DFT results

Formula, Symmetry, Method, Mean distance from the Ti site to its 12 nearest neighbours [Å]
Ti₂Ni₂GeSi₃, Pm, GGA-PBEsol, 2.764